Calculations on a neutral Ge vacancy (site 6 of 15) in Ge₁₅Sn (space group P3m1, trigonal) (48-atom supercell) with LAK (remark: doubtful: the moment doesn't fit the electron count, so bands are partly filled on this k-mesh) yield a M_tot per cell of 0.647 μB and a maximum site-projected spin moment of 0.162 μB.